Computed values

crystal & space group & system & functional & remark & result \\
\hline
rhombohedral Rb$_{2}$KAu$_{3}$Bi$_{2}$ & R$\bar{3}$m, No. 166 & - & r2SCAN meta-GGA & - & harmonic mean of the directional hole effective masses 0.433 m_e \\
YbBr2 & P-3m1 & - & rVV10 & doubtful: two programs disagree under rVV10 & harmonic mean of the directional hole effective masses 5.609 m_e \\
cubic NaBaHgBi & F$\bar{4}$3m, No. 216 & - & GGA-PBEsol & doubtful & harmonic mean of the directional hole effective masses 0.180 m_e \\
BeMg3SeTe3 & Amm2 & - & WC & - & harmonic mean of the directional hole effective masses 0.389 m_e \\
trigonal Ca$_{3}$ZrTi$_{2}$O$_{9}$ & P$\bar{3}$m1, No. 164 & - & GGA-PBEsol & - & harmonic mean of the directional hole effective masses 1.300 m_e \\
trigonal Sr$_{2}$MgSe$_{3}$ & P$\bar{3}$m1, No. 164 & on the lattice of Sr2MgS3 & r2SCAN meta-GGA & - & harmonic mean of the directional hole effective masses 0.401 m_e; shear modulus (VRH average) 39.29 GPa; polycrystalline Young's modulus (Hill) 101.8 GPa; single-crystal elastic constant C11 126.0 GPa; single-crystal elastic constant C12 54.48 GPa \\
monoclinic C$_{10}$H$_{4}$Br$_{2}$N$_{4}$S$_{4}$ & P2$_{1}$/c, No. 14 & at 4 GPa & TASK & - & harmonic mean of the directional hole effective masses 1.105 m_e \\
tetragonal La$_{5}$AgS$_{8}$ & I$\bar{4}$, No. 82 & +1.6% biaxial strain in the (100) plane & GGA-PBEsol & doubtful & harmonic mean of the directional hole effective masses 1.079 m_e \\
tetragonal F & I4/m, No. 87 & at 4 GPa & r2SCAN+D3(BJ) & - & harmonic mean of the directional hole effective masses 4.076 m_e \\
tetragonal NaInSnTe$_{4}$ & I$\bar{4}$, No. 82 & - & r2SCAN meta-GGA & - & harmonic mean of the directional hole effective masses 1.030 m_e \\
MoO$_{3}$-II & - & +1.5% shear strain between [100] and [010] & vdW-DF-C09 & doubtful & harmonic mean of the directional hole effective masses 1.634 m_e \\
monoclinic Ta$_{2}$SnO$_{6}$ & C2/m, No. 12 & - & TM & - & harmonic mean of the directional hole effective masses 1.685 m_e \\
C6H14N4O4Se2 & P-1 & - & rVV10 & doubtful & harmonic mean of the directional hole effective masses 1.804 m_e \\
monoclinic Y$_{3}$ScBi$_{4}$O$_{12}$ & Pm, No. 6 & - & r2SCAN+D3(BJ) & - & harmonic mean of the directional hole effective masses 1.427 m_e \\
rhombohedral BeZn$_{3}$S$_{2}$Se$_{2}$ & R3m, No. 160 & - & HLE16 & - & harmonic mean of the directional hole effective masses 0.573 m_e \\
triclinic Pb$_{3}$HgTe$_{4}$ & P1, No. 1 & - & SCAN & doubtful & harmonic mean of the directional hole effective masses 0.178 m_e \\
monoclinic LiO$_{2}$I & C2/c, No. 15 & - & GGA-PBEsol & doubtful: the gap is so narrow that the bands may be inverted & harmonic mean of the directional hole effective masses 0.566 m_e \\
K2MnF4 & Fmmm & on the lattice of Rb2MnF4 & DFT-LDA & doubtful & harmonic mean of the directional hole effective masses 6.222 m_e \\
orthorhombic CsAsS$_{3}$ & Immm, No. 71 & - & M06-SX & doubtful & harmonic mean of the directional hole effective masses 1.390 m_e \\
trigonal Sr$_{3}$Al$_{3}$Si$_{2}$VO$_{14}$ & P321, No. 150 & - & r2SCAN meta-GGA & doubtful & harmonic mean of the directional hole effective masses 2.675 m_e \\
tetragonal FeGa$_{3}$ & P4$_{2}$/mnm, No. 136 & +6.75% shear strain between [100] and [001] & DFT-LDA & - & harmonic mean of the directional hole effective masses 0.667 m_e \\
orthorhombic SnO & Pmn2$_{1}$, No. 31 & +3.6% shear strain between [001] and [010] & r2SCAN meta-GGA & - & harmonic mean of the directional hole effective masses 0.718 m_e \\
tetragonal CuAl$_{2}$PSe$_{2}$ & I$\bar{4}$m2, No. 119 & - & r2SCAN meta-GGA & - & harmonic mean of the directional hole effective masses 0.551 m_e \\
rhombohedral HfNb$_{3}$O$_{6}$ & R$\bar{3}$, No. 148 & - & GGA-PBEsol & - & harmonic mean of the directional hole effective masses 2.692 m_e \\